Simulation summary

A Si atom (bonded to 3 H, and to O of the surface) of intact adsorbed SiH4 on hydroxylated wurtzite ZnO(0001), with 5.6 bridging OH per nm² (coverage 0.92 per nm²) was studied in r²SCAN+rVV10 (remark: the slab has an unscreened polarization field; at best metastable, as a reacted form is lower; a bond of the surface opens), where its shortest Si–H bond equals 1.49 Å, its longest Si–H bond length equals 1.56 Å, its silicon–oxygen bond distance to the surface equals 1.69 Å and its height h above the top non-H atom of the adsorbate-free slab equals 1.2 Å.